First-principles data

- elementary step CH3CH(CH3)NC(CH3)NC(CH2)CH3* + * → CH3CH(CH2)NC(CH3)NC(CH2)CH3* + H* on Cu(111): r2SCAN+rVV10//rev-vdW-DF2 (remark: the same calculation in rev-vdW-DF2 missed its lab check) activation barrier from the adsorbed reactant 1.24 eV